When AgGaSO (I212121) is calculated with optPBE-vdW (remark: doubtful: it includes the strain energy of another functional's geometry), the ΔE_mix vs. I-42d AgGaS2 and I-42d AgGaO2 is 16.02 meV/atom.
When Ag2Ga2SO3 (C2) is calculated with SevenNet-l3i5 (machine-learned potential) (remark: doubtful: the cell and its end members may not have kept one structure), the ΔE_mix vs. I-42d AgGaS2 and I-42d AgGaO2 is 15.52 meV/atom.